DFT results

| formula | case | method | Al-O internuclear distance for the bond formed in going from reactants to products [angstrom] | aluminum-oxygen bond order from Mayer analysis for the bond that the reaction forms |
|---|---|---|---|---|
| transition state of the gas-phase ligand exchange Ru(acac)2(CO)2 + AlCl3 → Ru(acac)Cl(CO)2 + Al(acac)Cl2 | singlet path, step 1 of 2; acac: acetylacetonate | ωB97X-V | 1.80 | 0.77 |
| the transition state of the gas-phase ligand exchange Rh(acac)(cod) + AlCl3 → Rh(cod)Cl + Al(acac)Cl2 | singlet path, step 2 of 2; acac: acetylacetonate, cod: 1,5-cyclooctadiene | ωB97X-D3(BJ) | 1.85 | 1.21 |